## ordered Sn<sub>0.25</sub>Ge<sub>1.75</sub>C (No. 5)
HSE06 results
remark: doubtful: the cell and its end members may not have kept one structure
enthalpy of mixing ΔH<sub>mix</sub> from the I-4m2 end members Ge<sub>2</sub>C and Sn<sub>2</sub>C: 50.10 meV per atom